r2SCAN meta-GGA gives VRh4Zn2Sn (space group P4/mmm) a field gradient Vzz (V) of -6.09 ×10²¹ V/m², a field gradient's asymmetry (V) of 0.00, a quadrupole coupling size (V) of 7.66 MHz, a highest NQR line (V) of 1.64 MHz, a field gradient Vzz (Rh) of 2.74 ×10²¹ V/m² and a field gradient's asymmetry (Rh) of 0.67.
HSE06 hybrid DFT predicts that LuBi2O4I (space group P4/mmm) has a theoretical band gap of 2.22 eV.